Computed values

* amorphous oxide of Ga and Zn in the atomic ratio 1:1, O atom (bonded to 1 Ga and 2 Zn; 3.14 Å from the defect) at interstitial H (charge -1; as H on metal; nearest metals Zn at 1.6 Å, Zn at 1.7 Å, Ga at 3.2 Å, Ga at 3.2 Å and Ga at 3.5 Å): LAK on r2SCAN geometries (remark: such values missed their lab check; a learned potential made the glass; usually not the lowest form at this charge; includes a lasting rearrangement of the glass) ¹⁷O C_Q 4.53 MHz